* ion-pair production in the gas phase (e + GaCl(AsH3) → Ga(AsH3)⁺ + Cl⁻ + e): B2GP-PLYP-D3(BJ)//ωB97X-D3(BJ) (remark: not checked against measurements) reaction threshold energy from thermochemistry at 0 K 6.53 eV
* bcc Mo(110)/hcp Ru(0001) (4 ML)/bcc Mo(110) junction, stack listed bottom to top, 14:15:14 surface unit cells, maximum strain 1.8%, twist between close-packed rows of successive crystals 11° then 11°: r²SCAN (remark: this method missed its lab check; an idealized interface) interfacial adhesion energy between the Ru and the upper Mo 4.96 J/m²
* surface reaction C2H2(ads) + O(ads) → CHC(ads) + OH(ads) on Rh(211): harmonic transition-state theory on rev-vdW-DF2 (remark: this method missed its lab check on barriers) log10 of the forward reaction rate per site in s⁻¹ at unit coverages and 200 °C 0.9, log10 of the forward reaction rate per site in s⁻¹ at unit coverages and 300 °C 3.1, log10 of the forward reaction rate per site in s⁻¹ at unit coverages and 400 °C 4.6, log10 of the backward rate constant in site⁻¹ s⁻¹ at 300 °C and unit coverages -2.0
* Mo5Si3 [I4/mcm], (110) surface, outer planes as cut: Mo2/Mo2Si2/Mo2/Si at depths of 0.0/1.4/2.7/3.6 Å, axes: 9.7 × 9.7 × 4.9 Å: RPBE//rev-vdW-DF2 (remark: not checked against measurements) E_surf (at mid-range chemical potentials) 2.8 J/m²
* OH-terminated amorphous HfO2 (6.7 OH nm⁻²), Cl atom (in Cl4MoO; bonded to Mo, and to Hf of the surface) of reacted MoOCl4 (split into Cl3MoO (on O) and Cl (on Hf)), adsorption density 0.84 nm⁻²: r2SCAN ΔSCF on r2SCAN+rVV10 geometries (remark: its lab check passed, but had no case like this; one small patch, and a learned potential made the glass; other products may be lower) Cl 2p3/2 binding energy (referenced to the vacuum level of the adsorbate-free surface, calibrated to one measured line) 202.82 eV
* amorphous In-Zn oxide (In:Zn = 1:3), O atom (bonded to 1 In and 4 Zn at 2.04 to 2.45 Å), defect-free, quenched sample 2: r²SCAN (remark: such values missed their lab check; a learned potential made the glass) C_Q(¹⁷O) -3.01 MHz, electric-field-gradient (EFG) asymmetry η 0.65
* NH2 adsorbed on the clean Pt(111) surface, adsorbed as the whole molecule, 0.94 per square nanometre: r2SCAN+rVV10 (remark: the program warned about an electronic state) shortest N(adsorbate)-Pt(surface) bond length 2.06 Å, largest change in N-H bond length on adsorption -0.011 Å
* Si(111):F with a single F on every topmost Si atom, surface F atom (bonded to Si; level with the surface's top heavy atom; one of 9 alike): r2SCAN on r2SCAN+rVV10 geometries (remark: an idealized termination) F Bader charge (ground state) -0.84 e, Q_Bader of F (final state, incl. core-hole charge) -0.04 e
* the reaction SiCl2F2* → SiCl2F* + F* on Si-terminated C49-TiSi2(021) (axes a < c < b): rev-vdW-DF2 (remark: not checked against measurements) reaction energy E_rxn, non-interacting separate adsorbates -0.53 eV
* AlH2Cp adsorbed on Al-terminated Al3Ta(110): rev-vdW-DF2 nearest-neighbor distance from adsorbate Al to surface Al 2.61 Å, shortest adsorbate-to-substrate Al–Ta bond distance 2.67 Å, shortest adsorbate-to-substrate H–Al bond distance 1.78 Å, longest intra-adsorbate C-C bond length 1.45 Å, Al-C bond length of the adsorbed species 2.10 Å, Al-H bond length of the adsorbed species 1.77 Å
* water-induced Sn–O bond scission in aqueous Sn(OH)3-OSn(OH)3 (a molecular model of SnO2), neat H₂O, hydrolytic route, 4 added explicit H₂O: PBE0-D3(BJ)/SMD//B3LYP-D4 (remark: this method missed its lab check; the metal has fewer neighbors than in many solids, so may react far more easily than its film; the metal may hold too few waters; ωB97M-V's barriers on metals are below measured ones; forms with a further bridge, which can be much lower, were left out) largest free energy barrier at 25 °C measured from the reactants or any preceding minimum 39.0 kJ mol⁻¹, log10 of the per-bond transition state theory rate in s⁻¹ at 25 °C in pure H2O 6.0
* amorphous form of InGaZnO4, O atom (bonded to 2 In and 1 Zn; 3.44 Å from the defect) at interstitial H (charge -1; as H on metal; nearest metals In at 1.7 Å, Ga at 2.4 Å, In at 2.6 Å, In at 3.1 Å and In at 3.2 Å): HSE06 on r2SCAN geometries (remark: such values missed their lab check; a learned potential made the glass; usually not the lowest form at this charge) C_Q(¹⁷O) 3.72 MHz
* In-Ga-Zn oxide (amorphous, 2:2:1 metal atomic ratio), O atom (bonded to 3 In; 2.62 Å from the defect) at interstitial H (charge -1; as H on metal; nearest metals In at 1.9 Å, In at 1.9 Å, Zn at 3.0 Å, Ga at 3.3 Å and In at 3.4 Å): LAK on r2SCAN geometries (remark: such values missed their lab check; a learned potential made the glass; usually not the lowest form at this charge) C_Q(¹⁷O) 4.45 MHz
* gas-phase reaction [In(iPr)3]2 → 2 In(iPr)3: ωB97M(2)//PBE0-D3(BJ) (remark: the dimer is a loose pair) heat of dissociation at 298 K 47.5 kJ mol⁻¹
* clean InP(110), reaction Zn (adatom) + In (top layer) → Zn (top layer) + In (adatom) (an adatom's exchange into the top layer), 1.47 nm² cell: rev-vdW-DF2//r2SCAN+rVV10 (remark: not checked against measurements) activation energy Ea 1.05 eV, reverse barrier height Eb,rev 1.47 eV
* an isolated pair of neutral Si and Zr atoms, lowest electronic state found, spin-unrestricted: scalar-relativistic PBE0 (remark: unlike r2SCAN's) Nα − Nβ at R = 1.5 Å 0.00, Nα − Nβ at R = 2.2 Å 2
* polar orthorhombic (Pca21) HfO2 with Nb on 3.12% of the cation sites and N on 1.56% of the anion sites, stress-free, one quasi-random Hf31NbO63N cell, uniform polarization reversal through the tetragonal structure: r2SCAN+rVV10 cell volume per cation at the saddle point 33.22 Å3, computed electronic band gap (at the transition state) 3.9 eV
* t-phase Hf0.5Zr0.5O2 (space group P42/nmc) with 9.38 cation% Si, fully relaxed Zr15Hf14Si3O64 supercell, one special quasi-random structure: r2SCAN+rVV10 (remark: the tetragonal cell is distorted, and is tetragonal only on average) volume per cation 33.10 Å3
* Al(CH3)Cp adsorbed on Al/Ni-terminated NiAl(110): rev-vdW-DF2 q_ads (Bader) 0.44 e, change in work function due to adsorption of one adsorbate per 0.94 nm² -0.45 eV, ω_max of the adsorbate (harmonic) 3128 1/cm
* aqueous cleavage of the As-O bond of As(OH)2-OAs(OH)2 (a cluster model of the native oxide of a III-V compound of As) by H3PO4, 3 extra explicit H2O, [etchant] = 1 M, direct route, no adduct: ωB97M-V/SMD//B3LYP-D4 (remark: this method missed its lab check) ΔG‡ component at 25 °C from the electronic energy in vacuum -50.9 kJ mol⁻¹, implicit solvation contribution to the free energy barrier at 25 °C 58.5 kJ mol⁻¹, vibrational zero-point term in the activation Gibbs energy at T = 25 °C 1.4 kJ mol⁻¹, thermal correction to ΔH‡ at 25 °C (ZPE not included) 4.0 kJ mol⁻¹, −TΔS contribution to ΔG‡ at 25 °C 46.5 kJ mol⁻¹
* single Mo adatom on the Cu(111) surface whose outermost layer is one-quarter Ga: r2SCAN+rVV10 (remark: not checked against measurements; the added element's arrangement is assumed) lowest hopping diffusion barrier 0.104 eV
* bare TiN(100), N atom (bonded to 2 C and Zr, and to Ti of the surface; one of 3 alike) of intact adsorbed Zr(NMe2)4, coverage 0.86 per nm²: r2SCAN on r2SCAN+rVV10 geometries N Bader charge (ground state) -1.30 e, range of initial-state N 1s core-level shifts among like atoms (max − min) 0.32 eV
* fcc Ir(100) with a Cl coverage of 4.2 atoms/nm², randomly deposited and annealed, arithmetic mean, n = 2 samples, simulation cell 118 Å² in area: r2SCAN + Boltzmann transport (remark: this method missed its lab check) surface diffuseness 1 − p (0 = fully specular) 0.716, surface-scattering contribution to the resistivity–thickness product per surface, thick-film limit 5.31 μΩ cm nm
* [Bi(H2O)8]3+ + C2H4NO2- = [Bi(C2H5NO2)(OH)(H2O)3]2+ + 4 H2O (aqueous), ligand, in any protonation state: glycinate: r2SCAN-D4/SMD//B3LYP-D4 with 12 explicit outer waters (remark: the same calculation in ωB97M-V/SMD missed its lab check; the method's mean absolute error on like measurements is 1.9 log units) log K for binding at 25 °C 9.4
* perovskite compound BaTiO3, (111)-oriented film under +2% biaxial strain, space group Cm: HSE06 on r2SCAN+rVV10 geometries (remark: not checked against measurements) computed electronic band gap 4.0 eV
* amorphous Al2O3 on an amorphous Si3N4 substrate, Si atom (bonded to 3 N at 1.69 to 1.73 Å and 1 O at 1.76 Å; 0.2 Å into the amorphous Si3N4 from the interface) in a stack: HSE (remark: one small model of the interface) IAO partial charge on Si in the ground state 1.57 e
* gas-phase dissociative ionization e⁻ + ZnH(NEtMe) → ZnH⁺ + NEtMe + 2 e⁻: ωB97M-V//ωB97X-D3(BJ) (remark: not checked against measurements) reaction threshold energy from thermochemistry at 0 K 10.80 eV
* amorphous In-Ga-Zn oxide (In:Ga:Zn = 2:1:3), In atom (bonded to 7 O; to 6 O without the defect; 3.48 Å from the defect) at an O vacancy holding one H (charge -1; as H on metal; the missing O was bonded to 1 In and 2 Zn; nearest metals Zn at 1.9 Å, Zn at 2.2 Å, In at 2.4 Å, In at 2.8 Å and Zn at 3.1 Å): r²SCAN (remark: such values missed their lab check, which had only other elements; a learned potential made the glass; it may ionize in a larger cell; metals trap two of the electrons, and in HSE06 such forms are almost never as stable as charge +1) ¹¹⁵In quadrupolar coupling constant C_Q 199 MHz, electric-field-gradient (EFG) asymmetry η 0.73
* interstitial S at the asymmetric 70° grain boundary (10 -6 -4 1)/(8 -6 -2 -9) in hcp Ru, site ranked 69 of 76 from the most stable by a learned potential, 0.99 solute atoms per nm²: r²SCAN smallest distance between an sulfur atom and any ruthenium atom 2.16 Å, Bader charge of the S solute -0.55 e, Voronoi atomic volume at the sulfur solute 11.7 Å3
* W (110), bare, dichlorobis(cyclopentadienyl)hafnium adsorbed on a full inhibitor layer of bis(dimethylamino)dimethylsilane (bound by SiMe2(NMe2)2 → SiC4H12N* + C2H6N*; 1.3 per nm²), less one molecule per cell,, surface cell area 1.48 nm²: transition-state theory on r2SCAN+rVV10 (remark: not checked against measurements; with estimated vibrations) activation energy for molecular desorption from the Arrhenius equation at 250 °C 2.06 eV, log10 of the prefactor of molecular desorption in s⁻¹ at 250 °C 18.8, log10 of the first-order rate constant for molecular desorption in s⁻¹ at 150 °C -5.9, log10 of the first-order rate constant for molecular desorption in s⁻¹ at 250 °C -1.1, log10 of the first-order rate constant for molecular desorption in s⁻¹ at 350 °C 2.0
* amorphous form of Ga2O3, Ga atom (neighbours O at 1.78, 1.84, 1.85 and 1.86 Å; nearest metal Ga at 2.80 Å; 2.35 Å from the defect) at an O vacancy (charge +2; the missing O was bonded to 3 Ga; nearest metals Ga at 2.2 Å, Ga at 2.4 Å, Ga at 2.7 Å, Ga at 3.4 Å and Ga at 3.5 Å): HSE06 on r2SCAN geometries (remark: such values missed their lab check; a learned potential made the glass; the sign means little, as η is near 1) ⁷¹Ga QCC (C_Q) 19.5 MHz, electric-field-gradient (EFG) asymmetry η 0.89
* amorphous CaMgSi2O6 network, reaction Si-O + H2O → Si-OH + H-O of one molecule with one Si-O bond, at one 1.91 Å bond picked for a low product, with the attacked Si bonded to 5 O, and the leaving O to 2 Si and 1 Mg at angles of 93° and 138° to the bond, at the transition state: r2SCAN+rVV10 (remark: a learned potential made the glass; other bonds change too; the highest of 2 saddles) imag. freq. (rest of host fixed) 314 1/cm, separation between the Si under attack and the departing O 2.48 Å, internuclear distance r between the attacked silicon and the oxygen of the attacking molecule 2.14 Å, r(O_mol···H_transferred) 1.14 Å, r(leaving O···transferred H) 1.31 Å